DFT results

an isolated pair of neutral Ga and Pb atoms, lowest electronic state found, spin-unrestricted | scalar-relativistic r²SCAN | expectation value of S² at a separation of 0.35 Å: 3.76 | expectation value of S² at a separation of 0.4 Å: 1.68 | expectation value of S² at a separation of 0.45 Å: 0.77 | expectation value of S² at a separation of 0.5 Å: 0.76 | expectation value of S² at a separation of 0.6 Å: 0.75 | expectation value of S² at a separation of 0.7 Å: 0.75
surface-hydroxylated m-HfO2(-111) (2.3 OH_t and 2.3 OH_br per nm²), Xe atom (bonded to Hf of the surface) of reacted XeF2 (split into Xe (on Hf) and 2 × F (on Hf)), at a coverage of 0.76/nm² | PBEsol ΔSCF on r²SCAN+rVV10 geometries (remark: its lab check passed, but had no case like this; other products may be lower) | EB(Xe 3d5/2) (adsorbate-free surface E_vac = 0, calibrated to one experimental line): 675.62 eV